Simulation summary

DD-r2SCANH+SOC run on Ba3As2O8 (space group R-3m), on the lattice of Ba3V2O8 finished: theoretical VBM–CBM gap = 7.97 eV
QSGW run on cesium gold carbide (CsAuC2) (space group P4/mmm) finished: theoretical VBM–CBM gap = 4.52 eV
HISS run on sodium beryllium arsenide (NaBeAs) (space group P-6m2) finished: theoretical VBM–CBM gap = 1.27 eV
rVV10 run on BiLaNa2TeS3 (space group Pm), +0.5% uniaxial strain along [001] finished: theoretical VBM–CBM gap = 1.76 eV
GGA-PBEsol run on intermetallic WPt (space group P4/nmm) finished: theoretical VBM–CBM gap = 0.00 eV
r2SCANh run on 3R-WS2 (space group R3m), -1.2% biaxial strain in the (0001) plane finished: theoretical VBM–CBM gap = 1.65 eV; vs measured: unstrained WS2 (3R, R3m): optical gap = 2.07 eV
GGA-PBEsol run on cesium strontium lead selenide (Cs2SrPb2Se4) (space group C2/m), -1.5% biaxial strain in the (001) plane finished: theoretical VBM–CBM gap = 1.06 eV
GGA-PBEsol run on CsNaOsO4 (space group I-4), -1.5% biaxial strain in the (100) plane finished: theoretical VBM–CBM gap = 1.19 eV
HISS run on niobium vanadium boride (NbVB8) (space group C2/m), at 3 GPa finished: theoretical VBM–CBM gap = 0.00 eV
GAM run on intermetallic TiVRhPt (space group Pmmm) finished: theoretical VBM–CBM gap = 0.00 eV
revPBE0 run on AlGa2NP2 (space group I-4m2), +3% uniaxial strain along [001], other dimensions held finished: theoretical VBM–CBM gap = 2.02 eV
r2SCAN meta-GGA run on InAl2Sn (space group Fm-3m), on the lattice of InGa2Sn finished: theoretical VBM–CBM gap = 0.00 eV
GGA-PBEsol run on indium gold antimonide (InAu2Sb) (space group R-3m) finished: theoretical VBM–CBM gap = 0.00 eV
HSE06 hybrid DFT run on Pb4HgSe2Te3 (space group R3m) finished: theoretical VBM–CBM gap = 0.97 eV
HSE06 hybrid DFT run on zinc-blende AlAs (space group F-43m), +1.5% biaxial strain in the (001) plane finished: theoretical VBM–CBM gap = 1.95 eV; vs measured: unstrained AlAs (F-43m): band gap = 2.16 eV (approximate)
DFT-LDA run on Mg2Pd (space group I4/mcm) finished: theoretical VBM–CBM gap = 0.00 eV
HSE06+D3(BJ) run on ordered TlGaS1.5Te0.5 (space group P3m1), at 1 GPa finished: theoretical VBM–CBM gap = 0.41 eV
HSE06 hybrid DFT run on gold aluminum oxide (AuAlO2) (space group Pna2_1) finished: theoretical VBM–CBM gap = 2.13 eV
PBEsol0 run on Na2TlNbO4 (space group I-42m) finished: theoretical VBM–CBM gap = 5.22 eV
DFT-LDA run on intermetallic Pt3Ni2 (space group C2/m), on the lattice of Rh3Ni2 finished: theoretical VBM–CBM gap = 0.00 eV
PBEsol+D3(BJ) run on AlB4N5 (space group Imm2), +2% biaxial strain in the (001) plane finished: theoretical VBM–CBM gap = 3.04 eV
HSE06 hybrid DFT run on SnGaSbTe4 (space group R3m) finished: theoretical VBM–CBM gap = 0.00 eV
MS1 run on scandium titanium nitride (ScTiN) (space group P-6m2), on the lattice of ScZrN finished: theoretical VBM–CBM gap = 0.00 eV
DD-r2SCANH run on CdCaSrAsSb (space group Cmc2_1) finished: theoretical VBM–CBM gap = 1.40 eV